Calculated properties

Mg$_2$P$_4$SiSn (Pc), (110)-oriented surface by r2SCAN+rVV10 (remark: may be polar) -> specific surface energy 0.9 J m-2
LaN$_2$Ti (P4/nmm), (001)-oriented surface by r2SCAN -> specific surface energy 1.4 J m-2
N$_4$O$_4$Si$_5$ (Pmn2$_1$), (010)-oriented surface by r2SCAN -> specific surface energy 2.3 J m-2
GePtTe (P2$_1$3), (110)-oriented surface by r2SCAN -> specific surface energy 1.0 J m-2
Ta5N6 (P63/mcm), (11-22) surface by r2SCAN -> specific surface energy 2.2 J m-2
Cu2ZnSiS4 (Pmn21), (110) surface by r2SCAN -> specific surface energy 0.3 J m-2
Ba$_2$NO$_5$ScW (I4mm), (110)-oriented surface by r2SCAN -> specific surface energy 1.2 J m-2
BaSrF4 (P4/mmm), (101) surface by r2SCAN -> specific surface energy 0.4 J m-2
Cu(NO3)2 (I41/a), (211) surface by r2SCAN+U+rVV10 -> specific surface energy 0.3 J m-2
ClCu$_5$O$_4$ (P2$_1$/m), (100)-oriented surface by r2SCAN+U+rVV10 -> specific surface energy 1.0 J m-2
O$_7$TiV$_2$ (C2/c), (001)-oriented surface by r2SCAN -> specific surface energy 0.3 J m-2
PdSn$_6$Y$_2$ (Cmmm), (110)-oriented surface by r2SCAN -> specific surface energy 0.8 J m-2
TmCu3I3Cl3 (C2/m), (001) surface by r2SCAN -> specific surface energy 0.0 J m-2
Sr2Zn3In5 (Ibam), (120) surface by r2SCAN -> specific surface energy 0.7 J m-2
Ag$_{15}$B$_8$CuGa$_8$O$_{32}$ (C2), (011)-oriented surface by r2SCAN -> specific surface energy 0.6 J m-2
O$_8$SiZr$_3$ (I$\bar{4}$2m), (100)-oriented surface by r2SCAN -> specific surface energy 1.5 J m-2